Computed values

compound & space group & theory & spin-splitting energy ΔE (VB) [meV] & k-linear spin-splitting coefficient of the valence band [eV Å] & conduction-band spin splitting [meV] \\
\hline
NaGaSeS & I212121 & r2SCAN+SOC & 8 & 0.14 & 0.00 \\